Calculated properties

| Crystal | Space group | System | Method | Remark | ²⁹Si Fermi contact term [MHz] | ²⁹Si dipolar hyperfine coupling T (A∥ = a_iso + 2T) [MHz] |
|---|---|---|---|---|---|---|
| silicon (Si) | - | substitutional platinum dopant neighboring a lithium interstitial, charge -1, spin 1, about Cs symmetry, nucleus: Si with 4 Si at 2.35 to 2.37 Å, 3.72 Å from the atom with the most spin, mean of 2 alike | DD-PBE0 on HSE06 geometries | the ground state is unsure; sensitive to the k-mesh; rough, as it's sensitive to the k-mesh; the isotropic part lacks core polarization | -15.8 | -1.59 |
| 4H-SiC | P63mc | C on Si's site next to F on C's site, 4H polytype, charge +2, spin 1/2, on the hexagonal site of Si and the quasi-cubic site of C, about Cs symmetry, nucleus: Si with 4 C at 1.87 to 1.92 Å, 2.69 Å from the atom with the most spin, mean of 2 alike | PBEsol on HSE06 geometries | the isotropic part lacks core polarization | -64.7 | -3.64 |